At the rev-vdW-DF2 level, the reaction Ir(cod)(Cp)* → Ir(cod)* + (Cp)* on Ir(111) precovered with 1.2 (Cp) per nm² (1.61 nm² cell, cod: 1,5-cyclooctadiene) (remark: this method missed its lab check on clean surfaces' barriers; DFT didn't follow the whole path; it binds differently on the clean surface; the clean surface's value is doubtful) shows a difference in gas-referenced transition-state energy between the covered and clean surfaces (covered − clean) of 0.20 eV.

According to r2SCAN+rVV10//rev-vdW-DF2, CH3OH(a) → CH3O(a) + H(a) on Ru(10-15) precovered with 1.2 2,4-dimethylpentadienyl/nm² (1.69 nm² cell, dmpd: 2,4-dimethylpentadienyl) (remark: the same calculation in rev-vdW-DF2 missed its lab check on clean surfaces' barriers; the clean surface's cell may differ in width) has a difference in gas-referenced transition-state energy between the covered and clean surfaces (covered − clean) of 0.10 eV.

At the optB88-vdW//rev-vdW-DF2 level, the step NH3* + F* → NH2* + HF* on Mo(321) with a preadsorbed F coverage of 10.8 nm⁻² (1.11 nm² cell) (remark: the same calculation in rev-vdW-DF2 missed its lab check on clean surfaces' barriers; it binds differently on the clean surface) shows a difference in gas-referenced transition-state energy between the covered and clean surfaces (covered − clean) of 1.36 eV.